Calculated properties

A sheet of HfZrS4 was studied in DFT (PBEsol), where its lattice constant a equals 3.612 Å, its lattice constant b equals 6.258 Å, its mean distance to the nearest neighbour equals 2.530 Å, its height between the outermost atoms equals 2.899 Å and its mean distance from S to its 3 nearest neighbours equals 2.538 Å.